Simulation summary

the Ni-Al compound NiAl (Pm$\bar{3}$m) (constant hydrostatic P = 8 GPa, tension ∥ [100], other σ$_{ij}$ relaxed, σ and ε referenced to the state under P alone) was studied in r²SCAN (remark: past the first instability in r2SCAN), where its strain enthalpy (at 55% tensile strain) equals 743.9 meV/atom, its strain enthalpy (at 57.5% tensile strain) equals 814.7 meV/atom, its strain enthalpy (at 60% tensile strain) equals 886.4 meV/atom, its strain enthalpy (at 62.5% tensile strain) equals 958.5 meV/atom, its strain enthalpy (at 65% tensile strain) equals 1030.7 meV/atom and its strain enthalpy (at 67.5% tensile strain) equals 1102.0 meV/atom.